First-principles data

| compound | case | method | remark | result |
|---|---|---|---|---|
| N₂H₄* → 2 NH₂* on CH₂CHCH₂-precovered Rh(211) (2.8 CH₂CHCH₂/nm²) | 1.07 nm² cell | rev-vdW-DF2 | this method missed its lab check on clean surfaces' barriers | E_TS − E_IS, with the adsorbed reactant as initial state 0.48 eV; activation barrier for the back reaction starting from separately adsorbed products 2.10 eV; transition-state energy relative to that on the clean surface, both referenced to the gas phase 0.60 eV |
| the reaction Mo(PhEt)2* → Mo(PhEt)* + PhEt* on Mo(110) precovered with 4.6 H per nm² | 1.75 nm² cell, PhEt: ethylbenzene | r²SCAN+rVV10//rev-vdW-DF2 | the same calculation in rev-vdW-DF2 missed its lab check on clean surfaces' barriers; the path may rise further; only an estimate, as no saddle converged | E_TS − E_IS, with the adsorbed reactant as initial state 1.23 eV |
| the reaction CO2* → CO* + O* on Al/Ru-terminated RuAl(110) | - | optB88-vdW//rev-vdW-DF2 | the same calculation in rev-vdW-DF2 missed its lab check | E_TS − E_IS, with the adsorbed reactant as initial state 0.08 eV; E_TS relative to the gas-phase reactant -0.57 eV |
| the reaction CHOH* → COH* + H* on Ir(100) | - | rev-vdW-DF2 | this method missed its lab check | E_TS − E_IS, with the adsorbed reactant as initial state 0.53 eV |